Simulation summary

Q: What does r2SCAN+rVV10 give for Rb3LiS2 (Ibam)?
A: The ΔE_f is -1.25 eV/atom.

Task: estimate the r2SCAN+rVV10 shifted to the HSE06 gap result for C5H11GdO8 (#11).
Answer: static index of refraction (electronic only) 1.57, ε_inf 2.48, refractive index at 589 nm 1.59, long-wavelength Δn 0.153, birefringence at 589 nm 0.161 and Abbe value 65

Q: What does DFT (r2SCAN) give for PdRhTi (#194)?
A: The DOS at the Fermi level is 0.87 per eV per atom.

Q: What does r2SCAN+rVV10 give for Pt3Cs2S4 (#69)?
A: The G is 13.0 GPa, the Young's modulus (Y) is 34.5 GPa, the Poisson's coefficient ν is 0.32, the mass per unit volume is 6.90 g/cm^3, the inverse volume compressibility is 26.5 GPa and the universal anisotropy index A^U is 1.4.